Calculations on rhombohedral Tb₃ThC₂ [R-3m, #166] with vdW-DF3-opt2 (remark: 4f moments left out) yield a net moment of 0.0 μB per atom. Calculations on monoclinic Ca₂PtRhO₆ [C2/m, #12] with r²SCAN yield a net moment of 0.0 μB per atom. With HSE06+D3, we obtain for rhombohedral SnGe₄Te₄Se [R3m, #160] a net moment of 0.0 μB per atom. Calculations on KSrTa2O6 [P4/mmm] with r2SCAN+rVV10 yield a net moment of 0.0 μB per atom.